{"formula": "4H-SiC", "case": "Ag atom occupying a Si lattice site (Ag_Si), 4H polytype, charge +1, spin 1, on the hexagonal site of Si, about C1 symmetry, nucleus: C with 4 Si at 1.87 to 1.89 Å, 2.9 Å from the atom with the most spin", "xc": "hybrid DFT (HSE06)", "A(¹³C) principal value (smallest in magnitude) [MHz]": 5.13, "intermediate-magnitude principal value of the ¹³C hyperfine tensor [MHz]": 5.23, "largest-magnitude principal value of the ¹³C hyperfine tensor [MHz]": 12.3, "core spin-polarisation contribution to the ¹³C Fermi contact term [MHz]": -2.42}
{"formula": "amorphous 1:2:1 indium-gallium-zinc oxide", "case": "O atom (neighbours Zn at 1.86 Å (which has 4 O), Zn at 1.93 Å (4 O), In at 2.08 Å (4 O); 2.63 Å from the defect) at an O vacancy holding one H (charge -1; as H on metal; the missing O was bonded to 1 In, 1 Ga and 1 Zn; nearest metals Ga at 1.6 Å, Zn at 1.7 Å, In at 2.5 Å, Zn at 3.2 Å and Ga at 3.2 Å)", "xc": "DFT (r2SCAN)", "remark": "such values missed their lab check; a learned potential made the glass; metals trap two of the electrons, and in HSE06 such forms are almost never as stable as charge +1", "nuclear quadrupole coupling constant C_Q of ¹⁷O [MHz]": 4.47, "quadrupolar asymmetry parameter ηQ": 0.27}